First-principles data

Ti6Pb2O in P-3m1, (10-10)-oriented surface, t_film = 15.4 Å
functional: MACE-MPA-0 (machine-learned potential)
surface energy: 1.2 J/m2

CsRbO2Cl in Cm, (010)-oriented surface, t_film = 7.3 Å
functional: mBEEF
remark: doubtful: it includes the strain energy of another functional's geometry
surface energy: 0.2 J/m2

CsInBr3 in Fm-3m, (110) surface, 16.1 Å film
functional: PBEsol
surface energy: 0.1 J/m2

CaAu2Si2 in I4/mmm, (100) surface, 8.6 Å film
functional: PET-OMat-S (machine-learned potential)
surface energy: 0.8 J/m2

Cu3Sn in P63/mmc, (0001) surface, 6.4 Å film
functional: LDA
remark: doubtful: it includes the strain energy of another functional's geometry
surface energy: 1.3 J/m2

KTaO3 (potassium tantalum oxide) in R-3, (11-20)-oriented surface, t_film = 10.9 Å
functional: r²SCAN+rVV10
surface energy: 0.8 J/m2

CoCu2Al2 in I4mm, (110)-oriented surface, t_film = 6.3 Å
functional: HSE06
remark: doubtful: it includes the strain energy of another functional's geometry
surface energy: 1.1 J/m2

Y5ZrSb6 in C2/m, (010)-oriented surface, t_film = 19.3 Å
functional: r2SCAN
surface energy: 1.1 J/m2

NiAgCu2In2 in P3m1, (11-20)-oriented surface, t_film = 4.4 Å
functional: HSE06
remark: doubtful: it includes the strain energy of another functional's geometry
surface energy: 0.9 J/m2

Nb4N5 in I4/m, (100)-oriented surface, t_film = 10.2 Å
functional: PET-OMAD-S (machine-learned potential)
surface energy: 1.9 J/m2

Mg2MnGaN4 in Pmn2_1, (010)-oriented surface, t_film = 11.4 Å
functional: PET-OMat-S (machine-learned potential)
surface energy: 1.2 J/m2

Co (cobalt metal) in R-3m, (0001)-oriented surface, t_film = 22.6 Å
functional: r²SCAN+rVV10
remark: doubtful: it includes the strain energy of another functional's geometry
surface energy: 2.6 J/m2
experiment: Co (Fm-3m): mean surface energy 2.282 J/m² (high temperature, near melting point)